Nb4AsP3 (C2, no. 5), +3% [010] uniaxial strain by BLYP (remark: doubtful) → electronic DOS in a window of about ±0.2 eV centered on the Fermi energy 0.190 states/eV per atom
Re2S3Se (P3m1, no. 156) by PBEsol → electronic DOS in a window of about ±0.2 eV centered on the Fermi energy 0.738 states/eV per atom